With HISS, we obtain for triclinic C14H10Cl4FeO2S7 (P-1) (external pressure of 4 GPa) a calculated band gap of 0.6 eV. With SCAN+rVV10, we obtain for C10Cl4N4S4 (P21/c) a calculated band gap of 1.9 eV.